We ran r²SCAN+rVV10 on Ca2AsP (R3m) and found that its energy above the ground-state hull is 87 meV per atom, its cohesion energy is 3.96 eV atom⁻¹ and its mass per unit volume is 3.06 g/cm^3.